First-principles data

| compound | space group | method | result |
|---|---|---|---|
| Nb2W | I4/mmm | r²SCAN | DOS at the Fermi level (SOC included) 0.96 per eV per atom; atomization energy per atom with SOC 6.78 eV per atom |
| trigonal IrZn2Zr3 | P-3m1 | r²SCAN | DOS at the Fermi level (SOC included) 0.62 per eV per atom; atomization energy per atom with SOC 4.83 eV per atom |
| monoclinic Al2Au7Ga | C2/c | r²SCAN | DOS at the Fermi level (SOC included) 0.27 per eV per atom |
| orthorhombic Al9Ca2Pt3 | Cmcm | r²SCAN | DOS at the Fermi level (SOC included) 0.15 per eV per atom; atomization energy per atom with SOC 4.57 eV per atom |
| SrIr2GeSi | P4/nmm | r²SCAN | DOS at the Fermi level (SOC included) 0.44 per eV per atom |
| monoclinic BaIn3Sn2 | C2/m | r²SCAN | DOS at the Fermi level (SOC included) 0.34 per eV per atom |
| MgIn15Bi4 | P4/mmm | r2SCAN+rVV10 | DOS at the Fermi level (SOC included) 0.44 per eV per atom |
| monoclinic In4Mg3Sn | C2/m | r²SCAN | DOS at the Fermi level (SOC included) 0.39 per eV per atom |
| orthorhombic Pd14PtZn | Amm2 | r²SCAN | DOS at the Fermi level (SOC included) 1.26 per eV per atom |
| tetragonal AlFePt2 | P4/mmm | r²SCAN | DOS at the Fermi level (SOC included) 0.36 per eV per atom; atomization energy per atom with SOC 5.30 eV per atom |
| HfZrNi6 | P63/mmc | r²SCAN | DOS at the Fermi level (SOC included) 0.16 per eV per atom; atomization energy per atom with SOC 5.34 eV per atom |
| monoclinic Br2Cl6Na3Re | C2/m | r2SCAN+rVV10 | DOS at the Fermi level (SOC included) 0.30 per eV per atom |
| trigonal Ba2GaPd4Sn | P-3m1 | r²SCAN | DOS at the Fermi level (SOC included) 0.52 per eV per atom |
| tetragonal NpRb4Se5 | I4 | r2SCAN+rVV10 | DOS at the Fermi level (SOC included) 0.58 per eV per atom |
| Hf5Rh6In | Immm | r²SCAN | DOS at the Fermi level (SOC included) 0.60 per eV per atom |
| monoclinic Co2NiPt8 | C2/m | r²SCAN | DOS at the Fermi level (SOC included) 0.92 per eV per atom; atomization energy per atom with SOC 5.09 eV per atom |
| tetragonal CaLa4Pt4 | I4/m | r²SCAN | DOS at the Fermi level (SOC included) 0.66 per eV per atom; atomization energy per atom with SOC 5.29 eV per atom |
| HfCr2Ga4 | I4/mmm | r²SCAN | DOS at the Fermi level (SOC included) 0.24 per eV per atom |
| orthorhombic BaTe3V | Cmc2_1 | r2SCAN+rVV10 | DOS at the Fermi level (SOC included) 0.36 per eV per atom |
| trigonal AuPtSn2 | P-3m1 | r²SCAN | DOS at the Fermi level (SOC included) 0.45 per eV per atom |
| orthorhombic LaSe5SnSr2 | Cmc2_1 | r2SCAN+rVV10 | DOS at the Fermi level (SOC included) 0.22 per eV per atom |
| hexagonal AuIn3Rh2Y3 | P-62m | r²SCAN | DOS at the Fermi level (SOC included) 0.71 per eV per atom |
| SrAg3Sb2 | C2/m | r2SCAN+rVV10 | DOS at the Fermi level (SOC included) 0.24 per eV per atom |
| orthorhombic Fe4Hf3P4 | Immm | r²SCAN | DOS at the Fermi level (SOC included) 0.58 per eV per atom; atomization energy per atom with SOC 5.37 eV per atom |
| tetragonal NiPt2Sc | I4/mmm | r²SCAN | DOS at the Fermi level (SOC included) 0.74 per eV per atom; atomization energy per atom with SOC 5.53 eV per atom |
| hexagonal AgAl3Sn2Y3 | P-62m | r²SCAN | DOS at the Fermi level (SOC included) 0.38 per eV per atom |
| monoclinic Au3NiSn6 | P2_1/c | r²SCAN | DOS at the Fermi level (SOC included) 0.39 per eV per atom |
| rhombohedral Au2La3Rh7 | R-3m | r²SCAN | DOS at the Fermi level (SOC included) 0.63 per eV per atom |
| NiAu7Zn4 | P-1 | r²SCAN | DOS at the Fermi level (SOC included) 0.29 per eV per atom |
| orthorhombic AuCaCuY | Amm2 | r²SCAN | DOS at the Fermi level (SOC included) 0.66 per eV per atom |
| tetragonal AuIrMg2 | P4/mmm | r²SCAN | DOS at the Fermi level (SOC included) 0.22 per eV per atom |
| trigonal BaLa2Te3 | P-3m1 | r2SCAN+rVV10 | DOS at the Fermi level (SOC included) 0.47 per eV per atom |